Simulation summary

Al(C₂H₅)₃Cl_ad → Al(C₂H₅)₃_ad + Cl_ad on Al-terminated γ-TiAl (110) was studied in harmonic transition-state theory on rev-vdW-DF2 (remark: this method missed its lab check on barriers; only an estimate, as no saddle converged), where its log10 k_fwd (s⁻¹) at 200 °C equals 7.5, its log10 k_fwd (s⁻¹) at 300 °C equals 8.4, its log10 k_fwd (s⁻¹) at 400 °C equals 9.1 and its 300 °C reverse rate constant per site at unit coverages, log10(k/s⁻¹) equals 9.1.